Computed values

[r2SCAN+SOC] hexagonal Ba₃As₂P (space group P6̄2m) (remark: The undoped crystal's own electrons and holes change the coefficient by 10 μV/K or more up to 10¹⁸ per cm³ at 600 K and up to 10²⁰ at 900 K, and the second set's often at heavier doping and lower temperature too. Those values, of which some even have their sign reversed, hang on the gap, and on giving electrons and holes the same relaxation time. r2SCAN usually makes a gap too narrow. HSE06 gives these bands a gap of 0.91 eV): intrinsic σ/τ at 300 K = 2.1e-05 ×10¹⁸ per Ω m s, intrinsic σ/τ at 600 K = 0.024 ×10¹⁸ per Ω m s, intrinsic σ/τ at 900 K = 0.35 ×10¹⁸ per Ω m s
[r2SCAN+rVV10] orthorhombic Mg₄Se₃S (space group Pmn2₁), absolute temperature 300 K: median mean free path of heat-carrying phonons = 120 nm, median group velocity of heat-carrying phonons = 2.2 km s⁻¹, κ-weighted median phonon relaxation time = 54 ps
[r²SCAN] monoclinic SrP₂ (space group P2₁/c): ε∞ = 8.49, ε_ionic = 6.78, index of refraction (n) = 2.91, Δn = 0.494, reflectivity below the band gap = 0.239, high-frequency polarizability α∞ = 12.5 Å³ per formula unit
[r2SCAN and HSE06] triclinic AgV₂O₆ (space group P1̄): ε∞ = 6.88, ε_ionic = 12.6, index of refraction (n) = 2.62, Δn = 0.627, reflectivity below the band gap = 0.201, high-frequency polarizability α∞ = 16.5 Å³ per formula unit
[r²SCAN] tetragonal Na₂PdH₄ (space group I4/mmm): ε∞ = 3.32, ε_ionic = 3.25, index of refraction (n) = 1.82, Δn = 0.038, reflectivity below the band gap = 0.085, high-frequency polarizability α∞ = 9.44 Å³ per formula unit
[r2SCAN+U] monoclinic MgCoO₂ (space group P2₁/m), absolute temperature 600 K: frequency ω at which the normalized cumulative κL of 100 nm grains reaches 50% = 119 1/cm, frequency ω at which the normalized cumulative κL of 100 nm grains reaches 90% = 369 1/cm
[r²SCAN] trigonal BaBi₂O₆ (space group P3̄1m): static εr = 11
[r²SCAN] hexagonal SrCuAs (space group P6₃/mmc), absolute temperature 300 K: cubic-to-harmonic force ratio in percent at classical thermal displacements = 20, percent 4-phonon contribution to τ⁻¹ of heat-carrying phonons = 7, percentage of κ_lat carried by phonon coherences = 2
[r²SCAN] cubic Hf₃N₄: constant-volume temperature coefficient of the bandgap at 300 K = -0.02 meV/K, explicit (electron-phonon) part of the zero-point shift of Eg = -109 meV, fixed-lattice el-ph ΔEg(300 K) including ZPR = -104 meV
[HSE06] N-Nb₂O₅: ε∞ = 4.51, index of refraction (n) = 2.12, Δn = 0.095, reflectivity below the band gap = 0.130, high-frequency polarizability α∞ = 12.7 Å³ per formula unit; vs observed: Nb2O5 (B, C2/c): refractive index = 2.64 (at 632.8 nm)
[r2SCAN+SOC] Sb2O5 (space group C2/c), holes (remark: The undoped crystal's own electrons and holes change the coefficient by 10 μV/K or more up to 10¹⁸ per cm³ at 900 K, and the second set's often at heavier doping and lower temperature too. Those values hang on the gap, and on giving electrons and holes the same relaxation time. r2SCAN usually makes a gap too narrow. HSE06 gives these bands a gap of 2.34 eV): thermopower at 600 K for a doping level of 1e+18 cm⁻³ = 843 uV/K, thermopower at 600 K for a doping level of 1e+19 cm⁻³ = 645 uV/K, thermopower at 600 K for a doping level of 1e+20 cm⁻³ = 447 uV/K, thermopower at 600 K for a doping level of 1e+21 cm⁻³ = 255 uV/K
[r²SCAN] trigonal BaPtSbO₆ (space group P312): vibrational contribution to the free energy at 50 K = 64 meV/atom, vibrational contribution to the free energy at 100 K = 61 meV/atom, vibrational contribution to the free energy at 200 K = 50 meV/atom, vibrational contribution to the free energy at 298 K = 31 meV/atom, vibrational contribution to the free energy at 600 K = -64 meV/atom, vibrational contribution to the free energy at 1000 K = -245 meV/atom
[r²SCAN] orthorhombic NaP₅ (space group Pnma) (remark: has imaginary modes; without LO-TO splitting): highest-frequency Γ mode without LO–TO splitting = 497 1/cm
[HSE06+SOC] orthorhombic Ca₄N₂S (space group Cmcm), n-type carriers: thermopower at 600 K for a doping level of 1e+18 cm⁻³ = -472 uV/K, thermopower at 600 K for a doping level of 1e+19 cm⁻³ = -278 uV/K, thermopower at 600 K for a doping level of 1e+20 cm⁻³ = -116 uV/K, thermopower at 600 K for a doping level of 1e+21 cm⁻³ = -56 uV/K
[r2SCAN and r2SCAN+rVV10] rhombohedral NaHoSe₂ (space group R3̄m): highest longitudinal-optic (LO) polar mode frequency = 227 1/cm
[r²SCAN] orthorhombic Ag₃PO₄ (space group Pmn2₁): highest longitudinal-optic (LO) polar mode frequency = 1049 1/cm